First-principles data

| compound | symmetry | theory | result |
|---|---|---|---|
| Cs2TlYF6 | Fm-3m | HSE06 hybrid DFT | theoretical band gap 6.00 eV |
| ZrO2: monoclinic ZrO2 with 1 N, 1 Ti and 1 H added, and 1 Zr removed, in charge state −2, structure 3d5efc | - | PBEsol | energy from the start -2.06 eV |
| LuSb2O4Cl | No. 123 | r2SCAN meta-GGA | theoretical band gap 1.31 eV |
| Ga2Nb | No. 63 | r2SCAN meta-GGA | volume 16.2 Å³ per atom |